Simulation summary

- W2MoO9 (Cmmm), -0.8% biaxial strain in the (100) plane: DFT-PBE energy relative to the unstrained cell 3.146 meV/atom, mean in-plane stress, positive in tension -3.823 GPa
- FeSi-type RuSi, -1.5% biaxial strain in the (001) plane: DFT (LDA) energy relative to the unstrained cell 6.245 meV/atom, mean in-plane stress, positive in tension -5.367 GPa
- InGaPAs (P3m1), +1.8% shear strain between [1-100] and [11-20]: PET-OMAD-S (machine-learned potential) energy relative to the unstrained cell 0.704 meV/atom, shear stress 0.515 GPa
- monoclinic Ga2Fe3Mn3 (C2/m), +2.4% biaxial strain in the (010) plane, other dimensions held: DFT-PBEsol (remark: doubtful) energy relative to the unstrained cell 15.28 meV/atom
- cubic RbCsTeI6 (F-43m), +3% uniaxial strain along [001]: DFT-PBE energy relative to the unstrained cell 1.005 meV/atom, uniaxial stress, positive in tension 0.229 GPa
- monoclinic SnCdAgIr (P2_1), -0.8% biaxial strain in the (100) plane: PET-OMAD-S (machine-learned potential) energy relative to the unstrained cell 1.289 meV/atom, mean in-plane stress, positive in tension -1.455 GPa
- rhombohedral AlCuSSe (R3m), -2.25% biaxial strain in the (11-20) plane: DFT-PBE energy relative to the unstrained cell 5.213 meV/atom, mean in-plane stress, positive in tension -1.913 GPa
- tetragonal ZrHfBa2O6 (P4/mmm), -0.5% uniaxial strain along [110]: DFT-PBEsol energy relative to the unstrained cell 0.323 meV/atom, uniaxial stress, positive in tension -1.229 GPa
- TaNbAsP (Cm), +2.4% uniaxial strain along [010]: DFT-r2SCAN energy relative to the unstrained cell 6.004 meV/atom, uniaxial stress, positive in tension 5.063 GPa
- trigonal Sn2S3Se (P3m1), +0.75% shear strain between [11-20] and [1-100]: PBE+D3(BJ) energy relative to the unstrained cell 0.176 meV/atom, shear stress 0.328 GPa
- rhombohedral Sn3ZrS8 (R-3m), +1.5% biaxial strain in the (0001) plane, other dimensions held: PET-OMat-S+D3(BJ) (machine-learned potential) energy relative to the unstrained cell 3.463 meV/atom, mean in-plane stress, positive in tension 1.556 GPa
- rhombohedral NaCsCl2 (R-3m), +1.5% biaxial strain in the (0001) plane: DFT (LDA) energy relative to the unstrained cell 1.069 meV/atom, mean in-plane stress, positive in tension 0.390 GPa
- tetragonal Ti2LaKO6 (I-42m), -1% uniaxial strain along [001]: DFT-PBEsol energy relative to the unstrained cell 1.062 meV/atom, uniaxial stress, positive in tension -2.748 GPa
- orthorhombic InAgAu2 (Pmm2), +3.6% shear strain between [001] and [100]: PET-OMat-S (machine-learned potential) energy relative to the unstrained cell 2.111 meV/atom, shear stress 0.982 GPa
- RuFeTe4 (P2/m), +2% uniaxial strain along [010]: DFT-PBEsol energy relative to the unstrained cell 4.409 meV/atom, uniaxial stress, positive in tension 3.312 GPa
- cubic BiTl2Rb (Fm-3m), +1.6% biaxial strain in the (001) plane, other dimensions held: CHGNet 0.3.0 (machine-learned potential) energy relative to the unstrained cell 2.477 meV/atom, mean in-plane stress, positive in tension 0.709 GPa
- GeSb2SeTe3, 2D sheet, +1% uniaxial strain along a shortest lattice vector, other dimensions held: CHGNet 0.3.0 (machine-learned potential) energy relative to the unstrained cell 0.125 meV/atom, uniaxial stress, positive in tension 0.174 N/m
- NiO, 2D sheet, -1% biaxial strain in its plane: PET-OMat-S (machine-learned potential) energy relative to the unstrained cell 3.471 meV/atom, mean in-plane stress, positive in tension -1.483 N/m
- trigonal GaInP2 (P3m1), +5.4% shear strain between [1-100] and [11-20]: GFN1-xTB (tight binding) energy relative to the unstrained cell 7.260 meV/atom, shear stress 1.800 GPa
- trigonal Sn3C2Ge (P3m1), -3.6% biaxial strain in the (0001) plane, other dimensions held: PET-MAD-S 1.6 (machine-learned potential) energy relative to the unstrained cell 35.25 meV/atom, mean in-plane stress, positive in tension -8.691 GPa
- orthorhombic Nb3HfO8 (Cmmm), -0.8% uniaxial strain along [100]: MACE-MPA-0 (machine-learned potential) energy relative to the unstrained cell 0.708 meV/atom, uniaxial stress, positive in tension -2.306 GPa
- RbCl (Pm-3m), -2.4% biaxial strain in the (110) plane: RPBE energy relative to the unstrained cell 2.741 meV/atom, mean in-plane stress, positive in tension -0.546 GPa
- low cristobalite (SiO2), +2% uniaxial strain along [110]: non-SCC DFTB (tight binding) energy relative to the unstrained cell 1.068 meV/atom, uniaxial stress, positive in tension 1.276 GPa
- Al2TeSe, 2D sheet, +1% biaxial strain in its plane: PET-OMat-S+D3(BJ) (machine-learned potential) energy relative to the unstrained cell 1.683 meV/atom, mean in-plane stress, positive in tension 0.795 N/m